Formula; Symmetry; Method; Remark; Enthalpy of formation [eV per atom]
Al2NP; P3m1, trigonal; DFT-LDA; doubtful: it includes the strain energy of another functional's geometry; -0.8
ScTlGeBr6; P312, trigonal; GGA-PBEsol; -; -1.3